When S on O's site next to S on O's site in monoclinic HfO2 (P21/c) (charge -1, spin 1/2, on the O site with 3 Hf at a mean 2.08 Å and the O site with 3 Hf at a mean 2.08 Å, about C1 symmetry, nucleus: Hf with 7 O at 2.07 to 2.29 Å, 3.09 Å from the atom with the most spin) is calculated with HSE06 (remark: hardly checked against measurements for such a metal; the orbital term is left out, and may be large; the isotropic part lacks core polarization), the smallest-magnitude principal value of the ¹⁷⁷Hf hyperfine tensor is -1.02 MHz, the ¹⁷⁷Hf principal hyperfine coupling constant (middle by magnitude) is -16.3 MHz and the largest-magnitude principal value of the ¹⁷⁷Hf hyperfine tensor is -21.5 MHz.